First-principles data

According to PBEsol, Al2In2N2PAs (space group Pmm2) has an atomic volume of 18 Å^3/atom. At the LDA level, cubic NiPt3 (space group Pm-3m, no. 221) (using the TaPt3 cell parameters) shows a near-Fermi-level density of states (DOS, window half-width ≈ 0.2 eV) of 1.801 states/eV per atom, a Fermi-surface average of v_F of 2.660 10⁵ m/s and a maximum spin magnetic moment on a single atom of 0.731 μ_B. According to PBEsol+DMFT, orthorhombic Ta2V3 (space group Fmmm, no. 69) (P = 12 GPa) has a largest persistent d-electron local moment in the paramagnet of 0.272 μ_B, a largest instantaneous d-shell magnetic moment of 1.881 μ_B and a quasi-particle mass in units of the bare band mass of 1.208. At the HSE06 level, trigonal BaMg5P4 (space group P-3m1, no. 164) shows a calculated E_g of 1.5 eV.